Crystal, Space group, System, Functional, Result
GeC4Si3, P3m1, external pressure of 20 GPa, GFN1-xTB (tight binding), volume 10.7 Å3/atom
half-Heusler TiPtGe, F-43m, "+1.6% biaxial strain in the (001) plane, other dimensions held", WC, harmonic mean of the directional hole effective masses 0.634 mₑ